Simulation summary

ordered Mg0.5Zn0.5O (Pmc21), Pd in an interstitial position (Pd_i), ordered alloy by DD-RSH-CAM (remark: a lower state may be missing; a further charge may be stable; this method missed its lab check) -> highest stable charge state 4 e, lower end of the stable charge-state range 0.00 e
Os monomer on Cu(100) by PBEsol (remark: the same calculation in r2SCAN+rVV10 missed its lab check on metal adatoms) -> atomic adsorption energy with respect to the isolated atom (negative means binding) -5.145 eV
Co (Fm-3m), adsorbed atomic Cl on the (111) surface, unreconstructed, with the B step (close-packed, with a triangular microfacet), on the vicinal (332) surface with terraces 11.3 Å wide, one Cl per 7.3 Å of step, with Cl in the terrace's middle, in an fcc hollow, bonded to 3 Co of the terrace by PBEsol (remark: not checked against measurements) -> ΔE vs. lowest-energy terrace site 0.00 eV
diamond cubic elemental silicon, substitutional W impurity (WSi), 1 × 10²⁰ cm⁻³ defects in the -1 charge state, 1 unpaired electron each, excluding scattering by free carriers by r2SCAN + T-matrix and Boltzmann transport (remark: this method missed its lab check on dopants that give free carriers; leaves out scattering by the defect's spin or reorientation; sensitive to a small gap between the defect's levels) -> lattice thermal conductivity at room temperature with defect scattering from the mass difference only 60.6 W/mK, κL (300 K, defect IFC perturbation only) 103 W/mK
tetragonal strontium titanium trioxide, Sc–Na complex (ScTi–NaSr), charge -1, spin 1/2, about C1 symmetry, nucleus: Ti with 6 O at 1.86 to 2.07 Å, 2.05 Å from the atom with the most spin by r2SCAN on HSE06 geometries (remark: this charge is never the stable one; some of the distortion may be the host's own) -> e²qQ/h of ⁴⁷Ti -27.9 MHz, Voronoi spin population of the atom -0.027 electrons
hydrolytic cleavage of the molybdenum–oxygen bond of the MoO3 model compound MoO2(OH)-OMoO2OH by H3O⁺ in aqueous acid, extra explicit H2O: 2, etchant: 1 mol/L, reaction type: hydrolysis by ωB97M-V/SMD//B3LYP-D4 (remark: this method missed its lab check; the metal has fewer neighbors than in many solids, so may react far more easily than its film; the metal may hold too few waters; ωB97M-V's barriers on metals are below measured ones; forms with a further bridge, which can be much lower, were left out) -> gas-phase electronic contribution to ΔG‡ at 25 °C -66.8 kJ/mol, continuum solvation contribution to ΔG‡ at 25 °C 52.8 kJ/mol, zero-point component ΔE_ZPE of the Gibbs activation energy at 25 °C 4.1 kJ/mol, finite-temperature enthalpy correction to the Gibbs free energy barrier (without ZPVE) at 25 °C -3.1 kJ/mol, −TΔS contribution to ΔG‡ at 25 °C 60.6 kJ/mol
hydroxylated α-Al2O3(0001), with 15.3 bridging OH per nm², C atom (bonded to N and 3 C) of intact adsorbed Ta(NtBu)(NMe2)3, coverage 0.73 per nm² by r2SCAN ΔSCF on r2SCAN+rVV10 geometries (remark: its lab check passed, but had no case like this) -> binding energy Eb of the carbon 1s level with respect to the vacuum level of the surface without adsorbates (calibrated to one measured line) 289.94 eV
wurtzite GaN with Ca on 4.17% of the cation sites and Sn on 4.17% of the cation sites, stress-free, one quasi-random Ga44Ca2Sn2N48 cell, uniform polarization reversal through the layered hexagonal structure by r2SCAN+rVV10 -> mean displacement of the anion sublattice relative to the cation sublattice 1.276 Å, path-averaged Z* per anion -2.98 e
sphalerite (zinc monosulfide), H–vacancy complex (H_i–v_S), charge -1, C2v symmetry, atom: the defect's H, with 2 Zn as neighbours by r2SCAN (remark: the cell may be too small) -> ωE (stiffest axis, all other atoms clamped) 1508 cm-1, ν̃_E (intermediate-stiffness axis, all other atoms fixed) 660 cm-1, lowest principal Einstein frequency of the atom with the rest of the lattice held fixed 591 cm-1
Cr-substituted GaN in the layered hexagonal phase, kept flat, with Cr at 4.17% cation-site occupancy, fully relaxed, single Ga46Cr2N48 SQS by HSE06 on r2SCAN+rVV10 geometries (remark: not checked against measurements) -> VBO vs. wurtzite phase, anion-site alignment -0.54 eV, ΔCBM vs. wurtzite, anion alignment -0.02 eV
tetragonal P42/nmc Hf0.5Zr0.5O2 with Sc substituting 12.5% of the cation sites and charge-compensating vacancies on 3.12% of the O sites, epitaxial constraint: polar phase (111), biaxial strain +2%, orientation of lowest energy for this phase, 1 SQS, Hf14Zr14Sc4O62 by r2SCAN+rVV10 (remark: this method missed its lab check; the polar phase is strongly distorted; the tetragonal cell is distorted, and is tetragonal only on average) -> relative energy with respect to the ferroelectric Pca2_1 film -13.9 meV per formula unit
rutile germanium(IV) oxide (P42/mnm), missing Ge atom (VGe), net magnetization 1 μB (q = -3), 0 μB (q = -4) by HISS (remark: this method missed its lab check) -> (3-/4-) level relative to the valence band maximum 2.70 eV, (3-/4-) level's depth below the conduction band minimum 2.34 eV
outward diffusion of H at the Al-terminated NiAl(100) surface, the most weakly bound atom of an adsorbed layer of 10.6 H atoms/nm² (7 per cell), with the others left on the surface, from its most stable site up to 2.15 Å deep to that on the surface, no tunneling by RPBE + harmonic transition-state theory on rescaled rev-vdW-DF2 geometries and vibrations (remark: not checked against measurements) -> log₁₀ k (T = 200 °C, k in s⁻¹) 12.4, log₁₀ k (T = 300 °C, k in s⁻¹) 12.5, log₁₀ k (T = 400 °C, k in s⁻¹) 12.7
reaction of adsorbed H2O with adsorbed fluorine to form adsorbed HF and adsorbed OH on Al/Cu-terminated η2-CuAl(001), with cell axes ordered b < c < a by harmonic transition-state theory on RPBE//rev-vdW-DF2 (remark: a lower minimum lies just before the saddle) -> log10 of the forward rate coefficient in s⁻¹ per surface site at 200 °C, for unit coverages of the reactants 2.5, log10 of the forward rate coefficient in s⁻¹ per surface site at 300 °C, for unit coverages of the reactants 4.5, log10 of the forward rate coefficient in s⁻¹ per surface site at 400 °C, for unit coverages of the reactants 6.0
alpha-cristobalite SiO2 (101) surface carrying 4.9 × 10¹⁴ single silanols/cm², band of the rock of CH3 bonded to Si (2 modes per cell) at the reacting site after the step O-H* + SiMe2(NMe2)2 → O-SiMe(NMe2)2* + CH4, 1.6 nm² surface cell by PBEsol (remark: not checked against measurements; the product may have lower forms) -> absolute IR intensity A per cell (E-field perpendicular to the surface) 20 km/mol
hydroxylated (-111) surface of monoclinic HfO2 with 2.3 terminal and 2.3 bridging OH groups per nm², C atom (in C9H24HfN3; bonded to 3 H and N; one of 3 alike) of the adsorbed product of the step O-H* + Hf(NEtMe)4 → O-Hf(NEtMe)3* + HNEtMe, areal coverage of 0.76 per square nanometer by r2SCAN ΔSCF on r2SCAN+rVV10 geometries (remark: not checked against measurements; the product may have lower forms) -> core-level shift of C 1s, referenced to C bonded to 3 H and N in isolated Hf(NEtMe)4, mean of 4 such atoms -0.11 eV, initial-state effect on the C 1s CLBE shift, referenced to C bonded to 3 H and N in Hf(NEtMe)4 vapor, mean over 4 such atoms 0.62 eV, ΔEFS(C 1s) vs. ⟨C(3 H, N)⟩ over 4 atoms in Hf(NEtMe)4(g) -0.73 eV
intermediate 2 of Y-O bond cleavage of YCl2(H2O)-OY(OH)2(H2O), a cluster model of Y2O3, by H2O2 in water with the O-O bond of H2O2 kept intact, 3 further explicit waters, etchant at 1 mol/L, a path on which the metal first binds the new group; at this point: with the bond whole and a new group other than water on the metal by ωB97M-V/SMD//B3LYP-D4 -> Wiberg bond order (WBO) of the yttrium–oxygen bond to the leaving group 0.44
gaseous NbF4(NEtMe), name: (ethylmethylamido)tetrafluoroniobium by ωB97X-D3(BJ) -> shortest Nb–F bond length (central atom to ligand) 1.869 Å, maximum centre-to-ligand Nb–F distance 1.888 Å, d(Nb–N) 1.897 Å, θ_min(F–Nb–F) 86 °, maximum F-Nb-F angle 162 °, minimum bond angle θ(F–Nb–N) 99 °
GaN(10-10) surface passivated with one fluorine atom on every top-layer gallium and one hydrogen atom on every top-layer nitrogen, etch step *Ga + *NH2 + HF(g) → *Ga-F + NH3(g) (HF turning NH2 into NH3; once the site has reacted with 1 HF), cell area 0.99 nm² by r2SCAN+rVV10 (remark: not checked against measurements; a higher saddle may lie on the way; the saddle covers only a later part of the step) -> Ea (from the adsorbed state) 1.07 eV, barrier height relative to the separated reactants 0.41 eV
amorphous In-Ga-Zn-O (In:Ga:Zn = 1:1:4), In atom (neighbours O at 2.02, 2.05, 2.09 and 2.12 Å; nearest metal Zn at 3.06 Å; 2.63 Å from the defect) at an O vacancy (charge +2; the missing O was bonded to 1 In, 1 Ga and 2 Zn; nearest metals Zn at 2.6 Å, In at 2.6 Å, Ga at 2.7 Å, Zn at 2.8 Å and Ga at 3.2 Å) by r2SCAN (remark: such values missed their lab check, which had only other elements; a learned potential made the glass) -> C_Q(¹¹⁵In) 274 MHz, η (EFG) 0.37
(Mg, Sb) co-doped anatase TiO2 (2 Mg_Ti + 4 Sb_Ti in 12 f.u.), most stable ordering identified (P-1), optimized at zero stress, undistorted anatase axes labeled so that a ≤ b by LDA (remark: the same calculation in r2SCAN+rVV10 missed its lab check) -> soft-mode wavenumber along a 273 cm-1, soft TO mode frequency for E ∥ b 104 cm-1, soft-mode frequency along the c axis 389 cm-1, a-axis soft-mode contribution normalized to the a-axis ionic dielectric constant 0.27, relative contribution of the soft mode to the lattice dielectric constant along b 0.19, relative weight of the soft mode in the phonon part of the permittivity (E ∥ c) 0.11
antipolar orthorhombic Hf0.5Zr0.5O2 (Pbca) with 12.5% of the cations replaced by Ta and 6.25% of the anions by N, fully relaxed, single Hf14Zr14Ta4O60N4 SQS by LDA (remark: not checked against measurements) -> ΔE vs. Pca2_1 -9.0 meV per formula unit
SiH3SiHSiH3 on the Si-terminated IrSi(011) surface (axes b < a < c) with a precoverage of 5.1 F per nm², supercell area of 1.57 nm² by RPBE//rev-vdW-DF2 (remark: the same calculation in rev-vdW-DF2 missed its lab check on clean surfaces; a bond is so stretched that an adsorbate may be little more than its pieces; an adsorbed state may be short-lived) -> energy of formation from SiH4(g) and H2(g) -0.55 eV
diamond-cubic Ge (Fd-3m), Bi on Ge's site next to S on Ge's site, at the measured lattice, charge 0, spin 1/2, about Cs symmetry by r2SCAN on HSE06 geometries (remark: this charge is never the stable one; sensitive to the k-mesh) -> total bismuth spin population 0.02 electrons, total germanium spin population 0.85 electrons, total sulfur spin population 0.13 electrons
amorphous Ga-Zn oxide (Ga:Zn = 2:1), Ga atom (bonded to 4 O at 1.81 to 1.92 Å), defect-free, quenched sample 8 by LAK on r2SCAN geometries (remark: such values missed their lab check; a learned potential made the glass) -> ⁷¹Ga quadrupole coupling constant (C_Q) -23.4 MHz
amorphous ternary oxide containing indium and gallium in a mole ratio of 2 to 1, Ga atom (bonded to 4 O; 2.15 Å from the defect) at an O vacancy (charge +2; the missing O was bonded to 3 Ga; nearest metals Ga at 2.2 Å, Ga at 2.5 Å, Ga at 2.6 Å, Ga at 2.8 Å and Ga at 3.1 Å) by HSE06 on r2SCAN geometries (remark: such values missed their lab check; a learned potential made the glass; the structure isn't a minimum in HSE06) -> ⁷¹Ga quadrupole coupling constant (C_Q) -15.9 MHz
surface reaction SiHCl3* → SiCl3* + H* on CsCl-type RuSi (110), Ru/Si-terminated, carrying 7.2 Cl per nm² beforehand, supercell area of 0.97 nm² by RPBE//rev-vdW-DF2 (remark: the layer rearranges into a higher form than its reference, and a lower one may exist; a lower path may have been missed; DFT didn't follow the whole path; the reactant is unbound in this method, so this means little) -> energy barrier for the surface reaction from the adsorbed initial state 2.12 eV
protolysis of Al(CH3CH(CH3)O)(CH3O)(CH3) by CH3OH in the gas phase, giving Al(CH3CH(CH3)O)(CH3O)2 and CH4 by CCSD(T)//ωB97X-D3(BJ) -> 298 K reaction enthalpy -131.6 kJ/mol
Mo3Si(110) surface reaction SiH3CH3* → SiH2CH3* + H* (Si-terminated slab, 17.7 at./nm² of preadsorbed Si), supercell area of 1.35 nm² by RPBE//rev-vdW-DF2 (remark: the search may have missed a lower arrangement of the layer) -> transition-state energy relative to the gas-phase reactant 0.97 eV
monoclinic ZrO2(010) between TiN(001) electrodes with 5.5 more O per nm², O atom (bonded to 2 Ti at 1.94 to 2.07 Å and 1 Zr at 2.01 Å; 2.7 Å from the defect's centre; 1.7 Å into the monoclinic ZrO2(010) from the electrode's outer plane) at F on O's site (2.0 Å into the monoclinic ZrO2(010) from the electrode's outer plane) in a stack by LAK ΔSCF on r2SCAN geometries (remark: atoms' shifts narrowly missed their lab check; one small model of the interface) -> O 1s core-level shift relative to the same atom in the defect-free structure 0.12 eV
bare WC(0001), ending in W, ordered monolayer of the thiol C8H18S (R-SH → RS* + ½ H2, R = octyl), areal density 4.55 nm⁻², 1-molecule supercell by BEEF-vdW on rev-vdW-DF2 geometries (remark: this kind of calculation missed its lab check; such changes were mostly too negative) -> overlayer-induced change in work function ΔW -2.21 eV
Ru(0001), with a quarter layer of O in hcp hollows (2×2), band of the Hf-N stretch of N bonded to two C and Hf (mixed with the rock of CH3 bonded to N; the higher in wavenumber of 2 such; one mode per cell) at the reacting site after the step Hf(NMe2)4 → Hf(NMe2)3* + NMe2*, 1.0 nm² surface cell by r2SCAN+rVV10 (remark: the product may have lower forms) -> average length of the stretching bonds 2.054 Å, longitudinal Cartesian force constant between the bonded atoms 14.4 eV/Å², proportion of the band due to the named motion 32 %